First-principles data

PBE gives Sc2GaAl3N6 (space group Cm) (remark: doubtful: it includes the strain energy of another functional's geometry) an E_mix (ref. GaAlN2 and ScAlN2, both R3m) of 14.31 meV atom⁻¹.